Relaxed structures from a DFT study of Co on Ta's site in Ta2O5 (C2/c)

They can include metastable forms and reference structures, such as a clean host or a free molecule. Learned potentials proposed many of the starting structures, and made any amorphous part.

A periodic cell (CoO50Ta19, charge +3, net moment 3 μB), relaxed in DD-RSH-CAM with forces of up to 0.32 eV/Å left:
70
Lattice="6.4114 -7.3006 0.0282 -7.7548 -2.4335 5.341 -5.068 -7.3006 -5.3974" pbc="T T T"
O 1.285 -13.867 -4.574
Ta -1.166 -13.215 -4.193
Ta -3.683 -10.707 -3.936
Co -3.224 -6.17 -3.544
O -1.784 -10.032 -3.381
O -1.79 -14.887 -3.319
O -4.293 -9.276 -2.881
O 2.171 -11.947 -2.808
O -0.767 -12.396 -2.614
O -7.224 -9.967 -2.577
O -0.797 -7.555 -2.58
O -3.286 -11.717 -2.102
O 3.149 -9.474 -2.024
O -3.224 -6.993 -1.787
Ta -7.85 -8.507 -1.493
Ta -1.367 -10.886 -1.437
Ta 2.115 -6.11 -1.359
Ta -4.141 -13.169 -1.339
O -6.015 -12.883 -1.255
O 0.401 -10.256 -1.301
O -6.08 -7.85 -1.322
Ta -1.394 -6.095 -1.346
O 0.377 -5.417 -1.308
Ta -4.285 -8.482 -1.176
Ta 2.169 -10.879 -1.076
O -8.855 -11.828 -0.754
O -2.636 -14.325 -0.654
O -2.427 -9.415 -0.671
O 3.964 -6.949 -0.636
O -2.412 -4.523 -0.611
O -4.901 -10.081 -0.181
O -4.896 -5.182 -0.209
O 1.518 -7.523 -0.086
O 1.478 -2.587 -0.143
O -5.912 -15.575 0.019
O -1.524 -11.958 0.011
O -7.985 -14.322 0.085
O -8.008 -9.461 0.09
O -1.457 -2.156 0.122
O -1.405 -7.051 0.211
O -4.011 -12.634 0.642
O -10.315 -10.046 0.576
O -3.946 -7.692 0.695
O 2.318 -5.135 0.717
O -3.958 -2.753 0.667
Ta -8.425 -10.984 1.234
Ta -8.496 -6.129 1.24
O -6.698 -11.67 1.311
O -0.316 -9.221 1.35
Ta -2.089 -8.545 1.267
O -6.709 -6.769 1.27
Ta -2.078 -3.657 1.258
Ta -4.909 -11.004 1.394
Ta -4.943 -6.124 1.379
O -0.314 -4.268 1.425
Ta 1.407 -8.464 1.47
O -3.154 -10.095 2.001
O -3.094 -5.202 2.017
O -9.37 -7.573 2.112
O -5.608 -4.61 2.422
O -5.66 -9.531 2.483
O 0.785 -7.039 2.642
O -8.512 -5.082 2.73
O -2.146 -7.6 2.829
O -4.637 -6.98 3.313
O -4.638 -2.089 3.317
Ta -2.757 -10.954 3.916
Ta -2.773 -6.074 3.902
O -0.978 -10.325 3.965
Ta -5.581 -3.669 3.952

A periodic cell (CoO50Ta19, charge +5, net moment 5 μB), relaxed in DD-RSH-CAM with forces of up to 0.24 eV/Å left:
70
Lattice="6.4114 -7.3006 0.0282 -7.7548 -2.4335 5.341 -5.068 -7.3006 -5.3974" pbc="T T T"
Ta -1.012 -13.265 -4.132
Ta -3.622 -10.794 -3.948
O 1.232 -13.504 -3.84
O 1.768 -12.442 -3.376
O -1.777 -10.07 -3.384
O -1.787 -14.925 -3.282
O -4.277 -9.371 -2.862
O -7.164 -10.113 -2.572
O -0.977 -7.528 -2.629
O -0.84 -12.413 -2.549
O -3.236 -6.957 -2.08
O -3.3 -11.729 -2.035
O 3.129 -9.518 -2.029
Ta -7.816 -8.691 -1.602
Ta -1.416 -10.897 -1.439
O 0.381 -10.284 -1.358
Ta -1.346 -6.072 -1.391
Ta -4.366 -13.11 -1.289
O -6.15 -12.704 -1.327
O -6.117 -7.893 -1.338
Ta 2.131 -6.109 -1.282
O 0.384 -5.391 -1.313
Ta -4.397 -8.671 -1.137
Ta 2.13 -10.79 -0.917
O -8.901 -11.844 -0.727
O -2.479 -9.41 -0.676
O 3.963 -6.968 -0.608
O -2.466 -4.544 -0.648
O -2.735 -14.427 -0.544
O -4.071 -14.883 -0.301
O -4.913 -5.205 -0.283
O -5.012 -10.134 -0.17
O 1.495 -7.538 -0.08
O 1.463 -2.634 -0.147
O -7.919 -14.355 0.071
O -1.505 -11.947 0.056
O -8.086 -9.493 0.078
O -1.459 -7.051 0.145
O -1.503 -2.202 0.149
O -10.364 -10.14 0.533
O -3.98 -7.683 0.605
O -3.977 -12.52 0.654
O 2.431 -5.166 0.727
O -4.021 -2.745 0.689
Ta -8.437 -11.044 1.183
Ta -2.116 -8.538 1.244
Ta -2.006 -3.782 1.21
O -6.751 -6.762 1.264
Ta -4.966 -6.12 1.326
Ta -8.472 -5.994 1.301
O -6.72 -11.675 1.378
O -0.352 -9.196 1.362
Co -10.787 -8.508 1.378
O -0.273 -4.375 1.378
Ta -4.922 -11.008 1.515
Ta 1.331 -8.352 1.553
O -3.171 -10.087 2.04
O -3.146 -5.219 1.958
O -9.504 -7.476 2.129
O -5.659 -4.622 2.398
O -5.672 -9.513 2.536
O 0.742 -6.91 2.592
O -2.154 -7.574 2.793
O -8.458 -5.047 2.823
O -4.652 -6.98 3.297
O -4.641 -2.125 3.269
Ta -2.871 -6.132 3.89
Ta -5.643 -3.696 3.938
Ta -2.744 -10.908 3.994
O -0.995 -10.251 4.092

A periodic cell (CoO50Ta19, charge +6, net moment 6 μB), relaxed in HSE06 with forces of up to 0.43 eV/Å left:
70
Lattice="6.4114 -7.3006 0.0282 -7.7548 -2.4335 5.341 -5.068 -7.3006 -5.3974" pbc="T T T"
Ta -0.969 -13.599 -4.085
O -5.597 -6.919 -4.088
Ta -3.565 -10.871 -4.046
O -1.725 -10.064 -3.4
O -1.838 -15.017 -3.256
Co -4.231 -6.361 -3.15
O -4.235 -9.451 -2.884
O -0.763 -12.41 -2.666
O 1.956 -11.956 -2.737
O -7.173 -10.033 -2.563
O -0.856 -7.582 -2.623
O -3.245 -11.796 -2.138
O 3.186 -9.465 -1.998
O -3.306 -7.047 -1.8
O -6.066 -12.721 -1.458
Ta -1.282 -10.872 -1.543
Ta -4.182 -13.17 -1.359
Ta -7.851 -8.556 -1.415
Ta -1.406 -6.176 -1.351
O 0.35 -5.434 -1.38
O 0.432 -10.204 -1.331
O -6.067 -7.941 -1.283
Ta 2.141 -6.048 -1.286
Ta -4.303 -8.757 -1.183
Ta 2.216 -10.873 -1.012
O -2.546 -14.277 -0.721
O -8.841 -11.878 -0.742
O -2.415 -9.452 -0.691
O 4.03 -6.901 -0.684
O -2.403 -4.536 -0.716
O -4.944 -10.235 -0.173
O -4.947 -5.21 -0.245
O 1.536 -2.466 -0.098
O 1.55 -7.477 -0.029
O -6.204 -14.622 0.091
O -7.355 -14.32 0.142
O -1.403 -11.866 0.051
O -8.111 -9.544 0.127
O -1.395 -2.093 0.126
O -1.376 -7.07 0.212
O -4 -12.674 0.626
O 2.622 -5.087 0.577
O -3.951 -7.772 0.678
O -3.929 -2.761 0.687
O -10.404 -8.324 1.089
Ta -8.466 -5.938 1.081
Ta -8.322 -11.084 1.23
O -6.819 -6.925 1.191
Ta -1.944 -3.545 1.194
O -0.342 -9.309 1.318
Ta -2.097 -8.575 1.255
Ta -5.073 -6.282 1.253
O -0.234 -4.339 1.269
O -6.66 -11.807 1.379
Ta -4.906 -11.015 1.526
Ta 1.34 -8.499 1.487
O -3.072 -5.174 1.844
O -9.586 -7.708 1.869
O -3.11 -10.139 1.991
O -5.664 -4.701 2.315
O -5.63 -9.523 2.52
O 0.727 -7.112 2.675
O -8.525 -5.159 2.74
O -2.146 -7.604 2.832
O -4.603 -6.929 3.245
O -4.63 -2.163 3.327
Ta -2.785 -5.89 3.513
Ta -5.594 -3.749 3.817
Ta -2.673 -10.896 3.887
O -0.922 -10.247 3.935

A periodic cell (CoO50Ta19, charge +5, net moment 1 μB), relaxed in HSE06 with forces of up to 0.80 eV/Å left:
70
Lattice="6.4114 -7.3006 0.0282 -7.7548 -2.4335 5.341 -5.068 -7.3006 -5.3974" pbc="T T T"
Ta -1.152 -13.264 -4.166
Ta -3.649 -10.693 -3.973
O 1.803 -12.911 -3.755
Co -2.722 -6.624 -3.674
O 1.803 -11.782 -3.357
O -1.783 -10.103 -3.407
O -1.797 -14.948 -3.297
O -4.322 -9.287 -2.919
O -1.035 -7.452 -2.778
O -0.79 -12.445 -2.572
O -7.086 -10.17 -2.551
O -3.325 -11.696 -2.08
O 3.133 -9.502 -2.009
O -3.311 -6.913 -1.879
Ta -7.741 -8.74 -1.628
Ta -1.422 -10.921 -1.446
O -6.093 -7.82 -1.39
O 0.302 -5.4 -1.355
Ta -4.415 -13.025 -1.329
O -6.206 -12.665 -1.349
O 0.366 -10.252 -1.35
Ta -1.457 -6.092 -1.324
Ta 2.027 -6.127 -1.306
Ta -4.321 -8.474 -1.206
Ta 2.119 -10.76 -0.901
O -2.723 -14.418 -0.667
O -8.883 -11.907 -0.735
O -2.449 -9.411 -0.702
O 3.906 -6.993 -0.607
O -2.471 -4.532 -0.629
O -3.921 -14.922 -0.381
O -4.947 -5.178 -0.261
O 1.394 -2.766 -0.279
O -4.951 -10.065 -0.189
O 1.443 -7.542 -0.066
O -1.558 -11.988 0.047
O -7.901 -9.504 0.047
O -7.852 -14.474 0.084
O -1.417 -7.073 0.192
O -1.497 -2.221 0.193
O -10.391 -10.301 0.484
O -4.028 -12.577 0.606
O -3.97 -7.69 0.666
O 2.347 -5.166 0.718
O -4.028 -2.738 0.726
Ta -8.44 -11.064 1.074
Ta -1.985 -3.845 1.236
O -6.722 -11.723 1.336
Ta -2.142 -8.602 1.261
O -6.79 -6.786 1.283
Ta -5.008 -6.103 1.345
Ta -4.949 -10.958 1.42
O -0.36 -9.27 1.379
Ta -8.514 -6.016 1.364
O -0.25 -4.425 1.407
Ta 1.305 -8.397 1.569
O -3.174 -10.128 2.034
O -3.133 -5.272 1.967
O -9.601 -7.475 2.092
O -5.636 -4.615 2.419
O -5.732 -9.534 2.507
O 0.695 -6.959 2.649
O -2.127 -7.632 2.816
O -8.445 -5.078 2.875
O -4.678 -7.016 3.322
O -4.624 -2.133 3.294
Ta -2.9 -6.206 3.894
Ta -2.817 -10.933 4.028
Ta -5.717 -3.668 3.991
O -1.054 -10.22 4.1

A periodic cell (CoO50Ta19, charge +4, net moment 2 μB), relaxed in HSE06 with forces of up to 0.72 eV/Å left:
70
Lattice="6.4114 -7.3006 0.0282 -7.7548 -2.4335 5.341 -5.068 -7.3006 -5.3974" pbc="T T T"
Ta -1.173 -13.291 -4.174
Ta -3.662 -10.74 -3.938
O 1.652 -12.875 -3.585
O 1.731 -11.698 -3.369
O -1.789 -10.117 -3.399
O -1.802 -14.961 -3.307
O -4.351 -9.334 -2.907
O -0.808 -12.459 -2.587
O -7.135 -10.139 -2.57
O -0.835 -7.562 -2.646
O -3.311 -11.754 -2.049
O 3.126 -9.487 -2.007
O -3.273 -6.937 -2.03
Ta -7.785 -8.719 -1.59
Ta -1.424 -10.919 -1.457
O 0.38 -10.286 -1.374
O -6.101 -7.811 -1.42
Ta -1.475 -6.156 -1.412
O 0.287 -5.405 -1.354
Ta -4.368 -13.146 -1.29
O -6.163 -12.747 -1.297
Ta -4.314 -8.425 -1.252
Ta 2.008 -6.124 -1.316
Ta 2.151 -10.752 -0.905
O -8.886 -11.909 -0.733
O -2.448 -9.412 -0.717
O 3.92 -7 -0.61
O -2.492 -4.54 -0.642
O -2.735 -14.451 -0.548
O -4.077 -14.937 -0.281
O -4.951 -5.177 -0.253
O -4.945 -10.012 -0.2
O 1.407 -2.759 -0.224
O 1.455 -7.569 -0.084
O -1.502 -11.984 0.041
O -7.867 -14.485 0.089
O -7.897 -9.514 0.07
O -1.449 -7.063 0.168
O -1.491 -2.227 0.169
O -3.981 -12.525 0.643
O -10.347 -10.279 0.566
O -3.969 -7.665 0.634
O 2.326 -5.19 0.714
O -4.016 -2.748 0.734
Ta -8.434 -11.039 1.167
Ta -2.138 -8.578 1.248
Ta -1.997 -3.835 1.226
O -6.695 -11.715 1.299
Co -10.634 -8.759 1.344
O -6.761 -6.794 1.28
Ta -8.488 -6.023 1.307
Ta -4.934 -10.936 1.381
O -0.365 -9.267 1.365
Ta -4.987 -6.095 1.35
O -0.271 -4.435 1.413
Ta 1.31 -8.408 1.559
O -3.166 -10.1 2.031
O -3.131 -5.266 1.98
O -9.527 -7.509 2.108
O -5.717 -9.52 2.496
O -5.639 -4.616 2.45
O 0.717 -6.951 2.589
O -2.136 -7.619 2.806
O -8.466 -5.067 2.83
O -4.673 -7.02 3.33
O -4.632 -2.133 3.303
Ta -2.891 -6.19 3.919
Ta -2.792 -10.934 4.005
Ta -5.671 -3.687 4.029
O -1.023 -10.24 4.134

A periodic cell (CoO50Ta19, charge +3, net moment 7 μB), relaxed in HSE06 with forces of up to 0.48 eV/Å left:
70
Lattice="6.4114 -7.3006 0.0282 -7.7548 -2.4335 5.341 -5.068 -7.3006 -5.3974" pbc="T T T"
O 1.145 -13.899 -4.262
Ta -1.024 -13.262 -4.172
Ta -3.645 -10.787 -3.976
Co -3.356 -6.148 -3.566
O -1.775 -10.053 -3.382
O -1.775 -14.904 -3.343
O 2.194 -11.861 -2.864
O -4.289 -9.354 -2.879
O -0.737 -12.403 -2.587
O -7.196 -9.987 -2.567
O -0.759 -7.569 -2.548
O -3.263 -11.738 -2.087
O 3.15 -9.447 -2.026
O -3.254 -6.97 -1.917
Ta -7.854 -8.512 -1.497
Ta -1.365 -10.883 -1.425
Ta -1.354 -6.077 -1.378
Ta -4.154 -13.176 -1.333
O -6.019 -12.822 -1.273
O 0.407 -10.238 -1.315
O -6.083 -7.824 -1.349
Ta 2.146 -6.094 -1.338
O 0.387 -5.363 -1.316
Ta -4.313 -8.523 -1.211
Ta 2.18 -10.862 -1.064
O -2.623 -14.321 -0.668
O -8.86 -11.802 -0.749
O -2.431 -9.4 -0.698
O 3.96 -6.95 -0.68
O -2.412 -4.518 -0.645
O -4.927 -10.08 -0.195
O -4.918 -5.181 -0.228
O 1.472 -2.606 -0.159
O 1.484 -7.533 -0.116
O -1.511 -11.948 0.047
O -7.961 -14.29 0.088
O -7.998 -9.449 0.107
O -1.444 -2.154 0.13
O -5.895 -15.641 0.247
O -1.421 -7.044 0.173
O -4.012 -12.632 0.647
O -10.332 -10.024 0.632
O -3.949 -7.679 0.66
O 2.396 -5.17 0.713
O -3.952 -2.751 0.669
Ta -8.439 -10.989 1.244
Ta -8.506 -6.131 1.235
O -6.707 -11.683 1.313
O -0.322 -9.238 1.331
Ta -2.096 -8.542 1.26
O -6.723 -6.794 1.268
Ta -2.056 -3.672 1.26
Ta -4.922 -11 1.409
Ta -4.951 -6.118 1.369
O -0.296 -4.327 1.4
Ta 1.396 -8.451 1.459
O -3.141 -10.101 1.977
O -3.103 -5.197 1.989
O -9.455 -7.626 2.053
O -5.625 -4.593 2.425
O -5.656 -9.502 2.475
O 0.763 -7.037 2.627
O -8.516 -5.113 2.747
O -2.135 -7.585 2.818
O -4.631 -6.961 3.308
O -4.629 -2.074 3.316
Ta -2.744 -10.939 3.924
Ta -2.769 -6.06 3.905
O -0.977 -10.28 3.979
Ta -5.584 -3.647 3.964

A periodic cell (CoO50Ta19, charge +2, net moment 6 μB), relaxed in HSE06 with forces of up to 0.37 eV/Å left:
70
Lattice="6.4114 -7.3006 0.0282 -7.7548 -2.4335 5.341 -5.068 -7.3006 -5.3974" pbc="T T T"
O 1.11 -13.931 -4.245
Ta -1.028 -13.261 -4.157
Ta -3.69 -10.813 -3.968
Co -3.366 -6.121 -3.553
O -1.776 -10.048 -3.37
O -1.766 -14.913 -3.349
O -4.294 -9.366 -2.864
O 2.171 -11.881 -2.832
O -0.783 -12.41 -2.57
O -7.194 -9.993 -2.562
O -0.741 -7.573 -2.544
O -3.289 -11.74 -2.094
O 3.167 -9.383 -2.011
O -3.239 -6.986 -1.929
Ta -7.854 -8.52 -1.49
Ta -4.149 -13.207 -1.358
Ta -1.353 -10.866 -1.423
Ta -1.341 -6.072 -1.39
O -6.013 -12.844 -1.265
Ta 2.188 -10.974 -1.287
O 0.395 -10.235 -1.312
O -6.084 -7.822 -1.347
Ta 2.153 -6.095 -1.342
O 0.395 -5.351 -1.315
Ta -4.309 -8.519 -1.205
O -2.613 -14.326 -0.664
O -8.846 -11.804 -0.739
O -2.435 -9.388 -0.692
O 3.957 -6.934 -0.681
O -2.411 -4.519 -0.673
O -4.927 -10.069 -0.187
O -4.909 -5.149 -0.175
O 1.485 -7.533 -0.126
O 1.478 -2.588 -0.131
O -1.508 -11.943 0.049
O -7.962 -14.286 0.106
O -7.987 -9.456 0.11
O -1.43 -2.133 0.131
O -1.417 -7.034 0.168
O -5.921 -15.669 0.276
O -4 -12.619 0.639
O -10.31 -10.02 0.63
O -3.945 -7.668 0.661
O 2.388 -5.168 0.717
O -3.926 -2.749 0.68
Ta -8.508 -6.121 1.234
Ta -2.14 -3.643 1.239
O -6.698 -11.68 1.32
Ta -8.442 -11.004 1.251
O -0.319 -9.234 1.325
Ta -2.088 -8.53 1.26
O -6.726 -6.787 1.272
Ta -4.907 -11.009 1.409
Ta 1.437 -8.52 1.408
Ta -4.952 -6.106 1.377
O -0.338 -4.299 1.361
O -3.132 -10.086 1.965
O -9.43 -7.635 2.046
O -3.103 -5.199 2.003
O -5.651 -9.483 2.463
O -5.628 -4.602 2.463
O 0.797 -7.058 2.616
O -2.131 -7.582 2.822
O -8.518 -5.107 2.75
O -4.621 -6.959 3.328
O -4.624 -2.077 3.325
Ta -2.766 -10.935 3.927
Ta -2.77 -6.059 3.92
O -0.981 -10.269 3.966
Ta -5.603 -3.631 3.986

A periodic cell (CoO50Ta19, charge +1, net moment 7 μB), relaxed in HSE06 with forces of up to 0.24 eV/Å left:
70
Lattice="6.4114 -7.3006 0.0282 -7.7548 -2.4335 5.341 -5.068 -7.3006 -5.3974" pbc="T T T"
Ta -0.666 -13.426 -4.145
Ta -3.581 -10.954 -3.984
O -5.34 -6.728 -4.025
Co -3.603 -6.07 -3.835
O -1.782 -10.069 -3.385
O -1.77 -14.937 -3.347
O -4.284 -9.46 -2.852
O 2.096 -11.826 -2.84
O -0.77 -12.406 -2.59
O -7.208 -10.011 -2.58
O -0.786 -7.564 -2.586
O -3.281 -11.805 -2.034
O 3.133 -9.438 -1.996
O -3.297 -6.944 -1.99
Ta -7.842 -8.507 -1.498
Ta -1.479 -6.088 -1.461
Ta -1.422 -10.967 -1.439
O 0.321 -5.4 -1.362
Ta -4.264 -13.296 -1.263
O -6.073 -12.738 -1.324
O 0.351 -10.245 -1.311
Ta -4.268 -8.496 -1.309
O -6.088 -7.846 -1.338
Ta 2.094 -6.052 -1.233
Ta 2.127 -10.838 -1.063
O -2.533 -14.298 -0.687
O -8.871 -11.834 -0.737
O -2.461 -9.409 -0.703
O -2.455 -4.518 -0.656
O 3.974 -6.973 -0.643
O -4.973 -14.923 -0.156
O -4.959 -10.006 -0.161
O -4.954 -5.166 -0.204
O 1.468 -7.563 -0.12
O 1.47 -2.621 -0.105
O -7.874 -14.342 0.077
O -1.482 -11.941 0.1
O -8.004 -9.477 0.091
O -1.465 -7.046 0.108
O -1.456 -2.181 0.132
O -10.355 -10.055 0.607
O -3.967 -12.523 0.66
O -3.961 -7.662 0.663
O 2.441 -5.183 0.658
O -3.968 -2.759 0.681
Ta -8.453 -11.01 1.227
Ta -2.105 -8.538 1.229
Ta -8.553 -6.129 1.237
O -6.709 -11.665 1.325
O -0.325 -9.208 1.343
O -6.762 -6.801 1.284
Ta -2.06 -3.701 1.259
Ta -4.933 -10.918 1.409
Ta -4.978 -6.143 1.368
O -0.303 -4.356 1.367
Ta 1.418 -8.444 1.482
O -3.123 -10.089 1.994
O -9.604 -7.622 1.992
O -3.129 -5.208 1.978
O -5.644 -4.622 2.468
O -5.619 -9.484 2.557
O 0.769 -6.995 2.568
O -2.136 -7.566 2.782
O -8.539 -5.14 2.77
O -4.641 -6.959 3.321
O -4.653 -2.09 3.333
Ta -2.773 -10.946 3.942
Ta -2.809 -6.086 3.908
O -1.004 -10.271 3.995
Ta -5.637 -3.656 3.999

A periodic cell (CoO50Ta19, net moment 6 μB), relaxed in HSE06 with forces of up to 0.16 eV/Å left:
70
Lattice="6.4114 -7.3006 0.0282 -7.7548 -2.4335 5.341 -5.068 -7.3006 -5.3974" pbc="T T T"
Ta -0.655 -13.441 -4.129
Ta -3.581 -10.947 -3.998
O -5.334 -6.738 -4.006
Co -3.543 -6.157 -3.898
O -1.769 -14.932 -3.367
O -1.794 -10.076 -3.386
O 2.171 -11.844 -2.857
O -4.286 -9.477 -2.838
O -0.761 -12.408 -2.585
O -7.194 -10.001 -2.595
O -0.797 -7.544 -2.588
O -3.278 -11.818 -2.028
O 3.12 -9.433 -2.006
O -3.285 -6.959 -1.986
Ta -1.434 -10.957 -1.454
Ta -7.829 -8.511 -1.493
O -6.077 -7.811 -1.371
Ta -1.49 -6.091 -1.445
O 0.318 -5.406 -1.355
Ta -4.261 -13.304 -1.265
O -6.066 -12.739 -1.32
O 0.355 -10.258 -1.339
Ta -4.281 -8.49 -1.302
Ta 2.09 -6.055 -1.215
Ta 2.12 -10.863 -1.087
O -2.533 -14.3 -0.681
O -8.86 -11.845 -0.745
O -2.452 -9.405 -0.703
O -2.458 -4.518 -0.66
O 3.975 -6.969 -0.641
O -4.941 -14.957 -0.176
O -4.964 -5.15 -0.174
O 1.436 -2.711 -0.161
O -4.953 -9.989 -0.145
O 1.467 -7.568 -0.115
O -7.861 -14.353 0.08
O -1.487 -11.933 0.09
O -7.853 -9.455 0.076
O -1.465 -7.039 0.117
O -1.468 -2.184 0.112
O -10.333 -10.125 0.568
O -3.98 -12.517 0.656
O -3.962 -7.642 0.674
O 2.446 -5.194 0.669
O -3.972 -2.764 0.662
Ta -8.575 -10.927 1.187
Ta -2.143 -8.541 1.241
Ta -8.563 -6.115 1.231
O -6.771 -11.627 1.287
O -0.338 -9.196 1.337
O -6.769 -6.777 1.301
Ta -2.06 -3.698 1.254
Ta -5.017 -10.944 1.409
Ta -4.994 -6.095 1.422
O -0.309 -4.36 1.374
Ta 1.413 -8.466 1.486
O -3.131 -10.082 2.003
O -9.607 -7.604 1.991
O -3.108 -5.208 1.983
O -5.6 -4.608 2.537
O -5.621 -9.488 2.572
O 0.772 -7 2.565
O -2.128 -7.566 2.79
O -8.543 -5.128 2.764
O -4.63 -6.97 3.335
O -4.633 -2.081 3.323
Ta -2.789 -10.936 3.926
Ta -2.803 -6.085 3.925
O -1.018 -10.26 4.009
Ta -5.645 -3.602 4.111

A periodic cell (CoO50Ta19, charge +6, net moment 2 μB), relaxed in DD-RSH-CAM with forces of up to 0.38 eV/Å left:
70
Lattice="6.4114 -7.3006 0.0282 -7.7548 -2.4335 5.341 -5.068 -7.3006 -5.3974" pbc="T T T"
Ta -0.989 -13.609 -4.089
O -5.648 -6.911 -4.1
Ta -3.546 -10.854 -4.041
O -1.71 -10.06 -3.394
O -1.847 -15.017 -3.239
Co -4.244 -6.448 -3.169
O -4.219 -9.447 -2.87
O -0.776 -12.41 -2.676
O 1.93 -11.929 -2.747
O -7.182 -10.029 -2.579
O -0.871 -7.57 -2.649
O -3.238 -11.792 -2.149
O 3.195 -9.484 -2
O -3.309 -7.069 -1.798
Ta -1.277 -10.886 -1.549
Ta -4.161 -13.162 -1.36
O -6.05 -12.751 -1.45
Ta -7.852 -8.572 -1.428
Ta -1.415 -6.188 -1.355
O 0.346 -5.479 -1.377
O 0.44 -10.24 -1.331
O -6.064 -7.987 -1.282
Ta 2.148 -6.053 -1.284
Ta -4.287 -8.764 -1.17
Ta 2.228 -10.865 -0.986
O -8.824 -11.892 -0.759
O -2.54 -14.278 -0.714
O -2.409 -9.47 -0.681
O 4.015 -6.914 -0.682
O -2.396 -4.542 -0.699
O -4.921 -5.213 -0.232
O -4.922 -10.232 -0.146
O 1.571 -2.428 -0.07
O -1.414 -11.877 0.035
O 1.566 -7.466 -0.008
O -7.451 -14.339 0.113
O -8.155 -9.548 0.108
O -1.404 -2.106 0.109
O -6.283 -14.513 0.158
O -1.393 -7.087 0.191
O -3.986 -12.657 0.608
O 2.609 -5.076 0.567
O -3.948 -7.777 0.673
O -3.933 -2.751 0.683
O -10.42 -8.269 1.111
Ta -8.458 -5.943 1.073
Ta -8.327 -11.074 1.224
Ta -2.099 -8.585 1.248
O -6.803 -6.898 1.182
Ta -1.931 -3.546 1.188
O -0.34 -9.284 1.322
Ta -5.056 -6.282 1.254
O -0.217 -4.303 1.272
O -6.659 -11.768 1.379
Ta -4.895 -11.017 1.534
Ta 1.341 -8.483 1.497
O -9.618 -7.665 1.899
O -3.051 -5.168 1.85
O -3.111 -10.133 2.007
O -5.642 -4.709 2.319
O -5.61 -9.536 2.539
O 0.742 -7.106 2.681
O -8.531 -5.145 2.716
O -2.142 -7.599 2.809
O -4.595 -6.934 3.237
O -4.632 -2.167 3.317
Ta -2.771 -5.898 3.503
Ta -5.577 -3.756 3.81
Ta -2.67 -10.9 3.884
O -0.915 -10.285 3.924

A periodic cell (CoO50Ta19, charge +5, net moment 3 μB), relaxed in DD-RSH-CAM with forces of up to 0.29 eV/Å left:
70
Lattice="6.4114 -7.3006 0.0282 -7.7548 -2.4335 5.341 -5.068 -7.3006 -5.3974" pbc="T T T"
Ta -1.164 -13.26 -4.172
Ta -3.641 -10.688 -3.972
O 1.787 -12.872 -3.726
Co -2.715 -6.639 -3.682
O 1.865 -11.762 -3.353
O -1.781 -10.095 -3.402
O -1.808 -14.935 -3.286
O -4.305 -9.295 -2.905
O -1.052 -7.439 -2.81
O -0.803 -12.436 -2.59
O -7.101 -10.16 -2.568
O -3.323 -11.696 -2.089
O 3.126 -9.508 -2.008
O -3.307 -6.92 -1.901
Ta -7.746 -8.741 -1.638
Ta -1.425 -10.927 -1.449
O -6.086 -7.853 -1.392
O 0.297 -5.436 -1.359
Ta -4.405 -13.014 -1.333
O -6.196 -12.693 -1.347
O 0.365 -10.286 -1.344
Ta -1.465 -6.094 -1.329
Ta 2.028 -6.13 -1.301
Ta -4.316 -8.477 -1.203
Ta 2.117 -10.756 -0.889
O -8.875 -11.922 -0.731
O -2.446 -9.421 -0.693
O -2.749 -14.421 -0.65
O 3.908 -7.002 -0.598
O -2.472 -4.54 -0.62
O -3.934 -14.911 -0.353
O 1.4 -2.77 -0.27
O -4.933 -10.055 -0.171
O -4.929 -5.164 -0.233
O -1.577 -12.005 0.026
O -7.91 -9.511 0.022
O 1.456 -7.527 -0.043
O -7.867 -14.484 0.076
O -1.433 -7.083 0.172
O -1.513 -2.236 0.175
O -10.368 -10.303 0.462
O -4.036 -12.573 0.599
O -3.968 -7.68 0.657
O 2.348 -5.159 0.706
O -4.035 -2.725 0.724
Ta -8.443 -11.064 1.058
Ta -1.982 -3.842 1.234
O -6.721 -11.691 1.335
Ta -2.149 -8.599 1.255
O -6.786 -6.756 1.288
Ta -4.946 -10.954 1.426
O -0.366 -9.235 1.384
Ta -5.002 -6.099 1.358
Ta -8.519 -6.023 1.356
O -0.25 -4.399 1.409
Ta 1.303 -8.39 1.58
O -3.176 -10.122 2.039
O -3.125 -5.267 1.976
O -9.601 -7.484 2.084
O -5.616 -4.628 2.446
O -5.71 -9.542 2.527
O 0.709 -6.959 2.669
O -2.139 -7.625 2.8
O -8.469 -5.073 2.85
O -4.67 -7.024 3.322
O -4.633 -2.13 3.288
Ta -2.894 -6.214 3.888
Ta -2.822 -10.94 4.021
Ta -5.713 -3.673 4.008
O -1.057 -10.258 4.095
